Calculated properties

LiCdIn3As4 (P-4m2) was studied in r2SCAN+rVV10, where its density equals 5.51 g/cm³, its cohesive energy equals 2.97 eV/atom and its states at Fermi level equals 0.001 per eV per atom.
Within a learned potential, harmonic, on a structure that the potential relaxed and DFT didn't, rhombohedral GaVO4 (R3c, No. 161) is found to have a lowest optical phonon at Γ (negative if imaginary) by a learned potential of 32 cm⁻¹, a highest phonon at Γ without the LO shift by a learned potential of 1053 cm⁻¹, a lowest phonon among the waves that double the cell (negative if imaginary) by a learned potential of 34 cm⁻¹, a most imaginary phonon (negative, or 0 if there is none) by a learned potential of 0 cm⁻¹, a top of the phonon spectrum by a learned potential of 1073 cm⁻¹ and a mean phonon frequency by a learned potential of 410 cm⁻¹.